DFT results

r²SCAN gives Mn1 Pt7 (R-3m, No. 166) an atomic volume of 15.2 A^3/atom.
r²SCAN predicts that dihafnium sulfide (P6_3/mmc, No. 194) (+2.25% shear strain between [0001] and [11-20]) (remark: doubtful) has a density of states within about 0.2 eV of the Fermi energy of 0.425 states/eV per atom.
MS2 gives Ag1 Cl6 Cu1 (R-3, No. 148) (at 4.5 GPa) a density of states within about 0.2 eV of the Fermi energy of 0.714 states/eV per atom.
HSE06 gives Ag1 Cu4 Ir1 (P3m1, No. 156) an atomic volume of 13.4 A^3/atom.
r²SCAN predicts that Al1 Ga1 Ni1 Pt2 Ti1 (Pmm2, No. 25) (Pmm2 order with 50% unlike pairs) has a ρ of 11.59 g cm⁻³, an average nearest-neighbor distance of 2.573 Å, an a of 3.820 Å, a b of 3.947 Å and a c of 22.55 Å.
MACE-MPA-0 (machine-learned potential) gives Pt5 W1 (P4/mmm, No. 123) a compression modulus of 261 GPa.
GLLB-SC predicts that Rb1 Te1 (P-62m, No. 189) (at 2 GPa) has a computed smallest direct gap of 1.713 eV.
GLLB-SC predicts that Cd1 Hg1 Mg1 S4 Zn1 (Cm, No. 8) has a computed smallest direct gap of 2.201 eV.